Calculated properties

SbSeI [Pnma] by HSEsol => E$_{form}$ -0.35 eV/atom [measured: formation enthalpy = -22.3 kcal/mol (vapour pressure measurement)]
NaCl-type potassium bromide by HSE06+D3 => high-frequency dielectric constant 2.48 [measured: electronic permittivity = 2.33 (rock-salt, square of optical refractive index)]
tetragonal AgGaTe$_2$ (silver gallium telluride) [I$\bar{4}$2d, #122] by vdW-DF2 (remark: without LO-TO splitting) => highest Γ-point phonon frequency 169 1/cm
transjordanite (dinickel phosphide), r²SCAN-relaxed geometry by RPA => E$_{form}$ -0.41 eV/atom [measured: formation enthalpy = -44 kcal/mol (298 K)]
magnetite (ferrosoferric oxide) [Fd$\bar{3}$m, #227] by r2SCAN0 => theoretical bandgap 2.03 eV
cubic Pd$_2$ZrSn [Fm$\bar{3}$m, #225] by B3LYP => E$_{form}$ -0.78 eV/atom
orthorhombic CsTmZnTe$_3$ [Cmcm, #63], at the r2SCAN+rVV10 geometry by G0W0 from HSE06 (remark: 4f levels left out) => theoretical direct gap E$_g$^dir 2.85 eV
monoclinic Na$_2$CdGe$_2$S$_6$ [Cc, #9] by PBEsol => theoretical direct gap E$_g$^dir 2.22 eV
zinc blende mercuric selenide [F$\bar{4}$3m, #216] by r2SCAN+rVV10, corrected for spin-orbit coupling => E$_{form}$ -0.24 eV/atom [measured: formation enthalpy = -10.4 kcal/mol (298 K)]
Tl3AsS4 [Pnma], on the r2SCAN+rVV10 structure by HISS => theoretical direct gap E$_g$^dir 2.48 eV [measured: band gap = 1.8 eV]
trigonal Mn$_2$ZnAs$_2$ [P$\bar{3}$m1, #164] by MS2 => spin moment per Mn atom 3.70 μB
tetragonal CoGa$_3$ [P4$_2$/mnm, #136] by LDA => net magnetization 0.00 Bohr magnetons per atom